DFT results

r²SCAN ΔSCF predicts that Al on Zn's site next to a vacancy of In in InGaZnO4 (P2/m) (Ga and Zn ordered in rows, charge -2, on the In site with 6 O at 2.15 to 2.21 Å, atom: O with 1 Zn at 1.88 Å and 2 In at 2.06 Å, 2.4 Å from the defect) (remark: such values missed their lab check) has an oxygen 1s core-electron binding energy minus its value at the same site in the defect-free lattice of -1.59 eV, an O 1s core-level shift with respect to the site-averaged pristine bulk value of -1.82 eV, an O 1s initial-state CLS vs. the equivalent site in defect-free bulk of -1.72 eV and a final-state contribution to the O 1s core-level shift relative to the same site in the perfect crystal of 0.13 eV.

optB88-vdW//rev-vdW-DF2 gives AlF adsorbed on Mo(321) (remark: the same calculation in rev-vdW-DF2 missed its lab check) a chemisorption or physisorption energy (negative if bound) of -2.96 eV and a formation energy relative to Al(s), HF(g) and H2(g) of -3.12 eV.

LAK on r²SCAN geometries predicts that an O atom (neighbours Zn at 1.97 Å (which has 4 O), In at 2.09 Å (3 O), In at 2.31 Å (6 O), In at 2.40 Å (5 O); 3.37 Å from the defect) at an O vacancy holding one H (charge 0; as H on metal; the missing O was bonded to 3 In; nearest metals In at 1.7 Å, Zn at 2.4 Å, In at 2.5 Å, Zn at 2.5 Å and Zn at 3.2 Å) in amorphous InZnO_x (In/Zn = 2/1) (remark: not checked against measurements; a learned potential made the glass; the structure isn't a minimum in HSE06; it may ionize in a larger cell; this form is never the stable one in HSE06) has a ¹⁷O a_iso of -27.5 MHz, a principal ¹⁷O hyperfine coupling constant of smallest magnitude of -15.5 MHz, a ¹⁷O hyperfine coupling A_yy (intermediate-magnitude principal value) of -15.6 MHz and a largest-magnitude principal value of the ¹⁷O hyperfine tensor of -51.4 MHz.

r²SCAN gives a Si dopant on a Hf site (Si_Hf) in ferroelectric orthorhombic hafnium oxide (lowest formation energy configuration for each q) (remark: not checked against measurements) a P_min (q = 0), lowest principal value of the elastic dipole tensor P_ij (P > 0 for expansion) of -12.8 eV, a middle principal value of the elastic dipole tensor P_ij at q = 0 (positive = expands the crystal) of -6.8 eV and a P_1 in the 0 charge state (elastic dipole principal values ordered P_1 ≥ P_2 ≥ P_3, positive for dilatation of the crystal) of 7.0 eV.

optB88-vdW//rev-vdW-DF2 gives the reaction C2H5* → CH3* + CH2* on Si-terminated tetragonal WSi2(112) (remark: the same calculation in rev-vdW-DF2 missed its lab check) an activation barrier relative to the adsorbed reactant of 2.55 eV.

transition-state theory on rev-vdW-DF2//r²SCAN+rVV10 gives the reaction O-SiMe2(NMe2)* → O-SiHMe2* + MeN=CH2 (β-hydride elimination; following O-H* + SiMe2(NMe2)2 → O-SiMe2(NMe2)* + HNMe2; the grafted Si is bonded to one O of the surface) on low-cristobalite SiO2(101) with 4.9 single silanol groups per square nanometre (1.63 nm² slab cell) (remark: not checked against measurements) a log10 k (k in s⁻¹) at 100 °C of -31.0, a log10 k (k in s⁻¹) at 200 °C of -21.5, a log10 k (k in s⁻¹) at 300 °C of -15.3 and a log10 k (k in s⁻¹) at 400 °C of -11.0.

r²SCAN-D4//PBE0-D3(BJ) predicts that the gas-phase reaction In(OMe)3 + H2O → In(OH)(OMe)2 + MeOH (remark: not checked against measurements) has a heat of reaction at 298 K (ΔH, negative if exothermic) of -4.5 kJ mol⁻¹.

PBE0-D3(BJ)//ωB97X-D3(BJ) gives the gas-phase DEA reaction SeOCl + e⁻ → SeCl + O⁻ (remark: not checked against measurements) a thermodynamic threshold energy at 0 K of 2.58 eV.

rev-vdW-DF2 gives the band of the free N-H stretch of hydrogen-bonded NH2 bonded to Hf and Si (one mode per cell) at the reacting site after the step N-H* + Hf(OMe)4 → N-Hf(OMe)3* + MeOH on (0001) surface of β-Si3N4 bearing 6.0 NH2 and 6.0 NH per square nanometer (lateral cell size 1.5 nm²) (remark: the product may have lower forms) a mean length of the bonds involved in the stretch of 1.026 Å.

transition-state theory on optB88-vdW//r²SCAN+rVV10 gives MoO2Cl2 adsorbed on a full inhibitor layer of pivalic acid (bound by tBuCOOH → C5H9O2* + ½ H2; 3.9 per nm²) on clean TiN(100) surface (1.78 nm² supercell, gas pressure 10 Pa) (remark: not checked against measurements; the adsorbed precursor is ionized, so this holds only at about one per cell; the reference layer relaxed to a lower form; with estimated vibrations) a log10(θ) at adsorption-desorption equilibrium for the intact molecule, 400 °C, reactions ignored of -8.1.

optB88-vdW//rev-vdW-DF2 gives Si2H6* + Cl* → SiH3SiH2* + HCl* on Rh(111) predosed to 4.0 Cl per nm² (simulation cell of 1.01 nm² in the surface plane) (remark: the same calculation in rev-vdW-DF2 missed its lab check on clean surfaces' barriers; it may split as it lands; the path may rise further; only an estimate, as no saddle converged; further bonds break past the saddle; the top lies below the separated reactants or products) a transition-state energy relative to the separately adsorbed reactants of -0.04 eV.

r²SCAN-D4//ωB97X-D3(BJ) predicts that the gas-phase ion-pair formation e⁻ + SiI(NMe2) → Si(NMe2)⁺ + I⁻ + e⁻ (remark: not checked against measurements) has a thermodynamic threshold energy at 0 K of 6.57 eV.